Calculated properties

compound; system; method; remark; energy of the final state relative to the neutral passivated site alone and a hole at the valence edge of 4H-SiC [eV]
C DB with three Si nearest neighbours near the interface of SiO2/4H-SiC, polar faces; 0.8 Å into the 4H-SiC from interface 2, the C face, (000-1), of 4H-SiC against SiO2, total charge +1, reaction: C-H → bare C + H in a nearby bond; HISS; "one path at one site in one model; the products have a lower arrangement; the same calculation in HSE06 missed its lab check"; 2.22